Computed values

| compound | space group | functional | average volume per atom [A^3/atom] |
|---|---|---|---|
| IrNiCu4 | P4/mmm, tetragonal | DFT-r2SCAN | 11.8 |
| ZnAlGaSeTe3 | P1, triclinic | HSEsol | 28.2 |